DFT results

- wurtzite AlN (P6₃mc, hexagonal), P_Al, q = -2, P relaxed off-site, no electron–phonon scattering, defect density 1e20 cm⁻³, isotropic average: r2SCAN + T-matrix and Boltzmann transport (remark: this method missed its lab check on dopants that give free carriers; the defect's scattering is probably a little low) lattice thermal conductivity at 200 K 129 W/(m K), lattice thermal conductivity at 400 K 80.9 W/(m K), lattice thermal conductivity at 600 K 62.1 W/(m K)
- gas-phase reaction AsH2(NEtMe) → AsH2(NHMe) + C2H4: ωB97M-V//PBE0-D3(BJ) (remark: not checked against measurements) activation enthalpy at 298 K (one step) 273.3 kJ/mol, Gibbs energy of activation at 298 K and 1 bar (one step) 273 kJ/mol, Gibbs energy of activation at 500 K and 1 bar (one step) 273 kJ/mol, Gibbs energy of activation at 700 K and 1 bar (one step) 273 kJ/mol
- MoO₂Cl₂ on C-type (bixbyite) In₂O₃(111) after fluorination to 3.4 bridging F per square nanometre, not dissociated, surface concentration 0.56E14 cm-2: r2SCAN+rVV10 (remark: a bond of the surface opens) shortest bond from adsorbate Cl to surface In 2.65 Å, shortest bond from adsorbate Mo to surface O 2.40 Å, shortest bond from adsorbate O to surface In 2.26 Å, shortest bond from adsorbate Mo to surface F 1.98 Å, largest change in Mo-Cl bond length on adsorption 0.247 Å, largest change in Mo-O bond length on adsorption 0.050 Å
- CuAl2 (I4/mcm), randomly placed Cu vacancies, 11.9 per 100 lattice sites, or 36% of the Cu sites, atoms at rest, averaged over directions: LDA + Kubo-Greenwood on PBEsol geometries (remark: not checked against measurements; a cell changed shape, which a film might not allow) residual resistivity 13.7 μΩ cm, residual resistivity per defect concentration 1.2 μΩ cm per % of sites
- interstitial O at the asymmetric 52.2° grain boundary (3 -4 0)/(2 -11 10) (Σ75) in fcc Ir, site ranked 3 of 132 from the most stable by a learned potential, 0.9 solute atoms per nm²: r2SCAN + Landauer transport (remark: this method missed its lab check on pure metals' clean boundaries) specific resistance added to the clean boundary's 0.071 fΩ m², specific resistance 0.658 fΩ m², mean electron reflection probability (incident from the (3 -4 0) grain) 57.4 %, mean electron reflection probability (incident from the (2 -11 10) grain) 56.8 %, Landauer conductance per area 0.8683 ×10¹⁵ S/m²
- gaseous ZrCpH, name: (cyclopentadienyl)hydridozirconium: B2GP-PLYP-D3(BJ)//ωB97X-D3(BJ) (remark: not checked against measurements) vertical ionization energy 6.16 eV, adiabatic ionization energy 5.99 eV, vertical electron affinity 0.37 eV
- the gas-phase dissociative ionization e⁻ + HfCpF2 → HfCpF + F⁺ + 2 e⁻: PBE0-D3(BJ)//ωB97X-D3(BJ) (remark: not checked against measurements) thermochemical threshold energy at 0 K 24.11 eV
- otherwise H-terminated Si(110), reaction SiH2(g) → SiH2* (addition to dangling bonds; the Si atom bridges the two sites) at two bonded surface atoms (bare Ge and bare Ge), 1.25 nm² slab cell: r2SCAN+rVV10 (remark: a structure isn't fully relaxed) zero-point correction to the reaction energy (from the separated reactants to the product) 0.17 eV
- anatase cell of 8 TiO₂ units in which aluminum replaces 2 of the titanium atoms and chlorine replaces 2 of the oxygen atoms, most stable of the configurations tested, unstressed P1̄ structure, axes as in ideal anatase with a ≤ b, single-domain constant-strain values at 0 K: r2SCAN+rVV10 with PBEsol's Born charges and ε∞ (remark: this method missed its lab check) mean static permittivity 17.9, static permittivity along a 20.6, static permittivity along b 23.2, static permittivity along c 9.80
- bare MgO (100) substrate, Cl atom (bonded to Si, and to Mg of the surface) of intact adsorbed SiMe3Cl, 0.71 nm⁻² coverage: PBEsol ΔSCF on r2SCAN+rVV10 geometries (remark: not checked against measurements; at best metastable, as a reacted form is lower) core-level Cl 2p3/2 binding-energy shift (relative to Cl bonded to Si in gaseous SiMe3Cl) -0.51 eV
- gas-phase dissociative ionization e⁻ + HfCl2(NMe2)2 → HfCl(NMe2)2 + Cl⁺ + 2 e⁻: PBE0-D3(BJ)//ωB97X-D3(BJ) (remark: not checked against measurements) thermochemical threshold energy at 0 K 18.38 eV
- amorphous multicomponent oxide with In, Ga and Zn cations in a mole ratio of 4:2:3, In atom (neighbours O at 2.11, 2.13, 2.20, 2.33 and 2.34 Å; H at 1.81 Å; nearest metal Ga at 2.97 Å; 1.81 Å from the defect) at an O vacancy holding two H (charge 0; as two H on metals; the missing O was bonded to 3 In and 1 Zn; nearest metals Zn at 2.1 Å, In at 2.2 Å, In at 2.3 Å, In at 2.5 Å and Zn at 3.1 Å): r²SCAN (remark: such values missed their lab check, which had only other elements; a learned potential made the glass) quadrupole coupling C_Q of ¹¹⁵In -284 MHz, field-gradient asymmetry η 0.87